TiSiO4 in P63mc, (10-10) surface, 4.8 Å film by DFT-LDA => E_vac − E_VBM 6.66 eV
MgVO2 in I41/amd, Mo substituting for V, 1 in 8 by AM05 (remark: doubtful: the moment doesn't fit the electron count, so bands are partly filled on this k-mesh) => net μ_spin per cell 1.127 Bohr magnetons, largest on-site spin moment 2.308 Bohr magnetons
ZrAu₂Al(101̄0) surface in P6₃/mmc, thickness t = 7.6 Å by r²SCAN => average DOS within approximately ±0.2 eV of the Fermi level 0.649 states/eV per atom
Au2In in Cmc21, Ge substituting for In, 1 in 12 by DFT-LDA => average DOS within approximately ±0.4 eV of the Fermi level 0.266 states/eV per atom
ZnO in P3m1, Cu-for-Zn substitution, sublattice concentration 1/18 by optB88-vdW => net μ_spin per cell 1 Bohr magnetons, largest on-site spin moment 0.548 Bohr magnetons
YbNi₂P₂(100) surface in I4/mmm, thickness t = 11.5 Å by HISS => workfunction 4.07 eV
Sn₂Sb₃O₁₀ in C2/m by r²SCAN => volume 13.4 Å^3/atom
Ga₆AlAs₇ in Imm2, neutral Ga antisite on the As site (site 3 of 4), 28 atoms per supercell, pure elements as reference by PET-OMAD-S (machine-learned potential) => E_f 1.90 eV
D019 MoCo3 in P63/mmc, W substituting for Co, 1 in 18 by r2SCAN+rVV10 (remark: doubtful: it includes the strain energy of another functional's geometry) => energy of substitution 0.92 eV
Cd₃S₂Te in Fdd2, Sb-for-Te substitution, sublattice concentration 1/4 by HSE => calculated width of the largest electronic gap close to E_F 1.025 eV, calculated HOMO-LUMO gap 0.000 eV
Zn₅S₂Te₃ in I4̄m2 by Hartree-Fock => calculated width of the largest electronic gap close to E_F 8.233 eV, calculated HOMO-LUMO gap 8.233 eV
ScZr₄In(010) surface in Cmmm, thickness t = 21.2 Å by HSE => calculated electronic band gap 0.00 eV
Zr₅Pb₃Se in P6₃/mcm, S-for-Se substitution, sublattice concentration 1/4 by r2SCAN+SOC (remark: doubtful: it includes the strain energy of another functional's geometry) => energy of substitution -0.85 eV
Co₂PdAu₆ in C2/m by MACE-MPA-0 (machine-learned potential) => Voigt–Reuss–Hill shear modulus 32.39 GPa, Young's modulus E in the Hill approximation 90.29 GPa, highest Γ-point phonon frequency of the simulation cell 163.9 cm-1, polycrystalline Poisson's ratio ν (Hill average) 0.394, aggregate compressional wave velocity V_P 3.417 km s⁻¹, polycrystalline transverse sound velocity 1.432 km s⁻¹
PtNiF₂(112̄0) surface in R3̄m, thickness t = 8.4 Å by r²SCAN => average distance from each atom to its closest neighbor 2.057 angstrom, film thickness (nucleus to nucleus) 7.819 angstrom, separation of the closest pair of atoms 1.850 angstrom
In₅Te₂Se₂S(112̄0) surface in R3m, thickness t = 8.3 Å by HSE (remark: doubtful: it includes the strain energy of another functional's geometry) => surface energy γ 0.08 J/m²